[PET-OMat-S (machine-learned potential)] C3Si (#186): volume = 8 Å³/atom